Crystal  Space group  Case  experiment  Theory  Remark  Result
Ge1 Pt1 Sb2 Te5  No. 156  +1.5% biaxial strain in the (0001) plane  -  r2SCAN+rVV10  -  N(E) within ~0.2 eV of E_F 0.719 states/eV per atom
Ni1 Si1  No. 225  -  -  MACE-MPA-0 (machine-learned potential)  -  energy difference ΔE with respect to the P213 phase 459.3 meV/atom
Sn2GeSi5  Cm  -  -  GGA-PBE  -  formation enthalpy 0.2 eV per atom
Te  Pm-3m  -  -  GGA-PBE  -  N(E) within ~0.2 eV of E_F 0.548 states/eV per atom; mean magnitude of the group velocity on the Fermi surface 15.99 10⁵ m/s
rhombohedral K2Sn2O3  -  -  -  LDA  -  m_e* 0.21 m₀
bcc Fe  No. 229  +4.5% biaxial strain in the (111) plane, other dimensions held  unstrained Fe (α, Im-3m): ordered moment = 2.175 μB (for Fe, 300 K, spin moment)  LDA  -  N(E) within ~0.2 eV of E_F 0.957 states/eV per atom; mean magnitude of the group velocity on the Fermi surface 3.879 10⁵ m/s; spin polarization near the Fermi level 13.83 %; maximum site-projected spin moment 2.356 μ_B; strain energy 65.61 meV/atom; average in-plane stress (tensile positive) 19.31 GPa
As1 Bi1 Li2 O8 Pd4  No. 99  -  -  GGA-PBE  -  V/N 13 Å³/atom
Al4 Mg1 Mn2 Ni1  No. 47  -  -  GGA-PBE  -  formation enthalpy -0.2 eV per atom
Co3 Ge1 Pd3 Si2  No. 6  +6.75% shear strain between [001] and [010]  -  revTPSS  -  computed bandgap energy 0.0 eV
Ag3 In3 Sb1 Sn1  No. 6  -  -  LAK  -  N(E) within ~0.2 eV of E_F 0.358 states/eV per atom
ordered W0.5Mo0.5O3  No. 103  -0.75% biaxial strain in the (001) plane  -  r²SCAN  doubtful  m_e* 0.30 m₀
LiIn3  Pm-3m  -  -  GGA-PBEsol  without LO-TO splitting  top zone-centre optical mode 226 cm⁻¹
WMoCo6  P-6m2  at 5 GPa  -  GGA-PBE  -  net magnetic moment μ 0.2 Bohr magnetons per atom
W2SSe3  P3m1  +1% uniaxial strain along [1-100]  -  PBE+D3(BJ)  -  mean ε_trans -0.154 %
F8 Pd1 Pt1  No. 5  -  -  PET-MAD-S 1.6 (machine-learned potential)  -  V/N 13 Å³/atom
ordered Si1.5Ge0.5C  No. 44  -  -  GGA-PBEsol  -  V/N 13 Å³/atom
Mo1 N2 Zr1  No. 164  -  -  LDA  -  N(E) within ~0.2 eV of E_F 0.328 states/eV per atom; mean magnitude of the group velocity on the Fermi surface 3.617 10⁵ m/s
Bi2 S3 Sc2  No. 166  -  -  rev-vdW-DF2  -  formation enthalpy -0.8 eV per atom
Ag5 In3 Sb4  No. 25  -  -  revPBE+D3(BJ)  doubtful: it includes the strain energy of another functional's geometry  formation enthalpy 0.1 eV per atom
In4 Pd1  No. 12  -  -  PET-OMat-S (machine-learned potential)  without LO-TO splitting  top zone-centre optical mode 158 cm⁻¹
Ga5 In1 N6  No. 156  +3% biaxial strain in the (0001) plane, other dimensions held  -  GGA-PBEsol  -  m_h* (harmonic average over directions) 0.454 m₀; strain energy 26.37 meV/atom; average in-plane stress (tensile positive) 11.06 GPa
Na2 O4 Os1  No. 189  -3.6% biaxial strain in the (0001) plane, other dimensions held  -  GGA-PBE  -  computed direct band gap 0.327 eV
Ge1 Hg1 Li2 O4  No. 20  +3% uniaxial strain along [010]  -  GGA-PBE  -  strain energy 2.921 meV/atom; uniaxial normal stress (compression negative) 2.404 GPa
Gd14 P12 Pb3  No. 146  -  -  PBE+U  -  net magnetic moment μ 3.6 Bohr magnetons per atom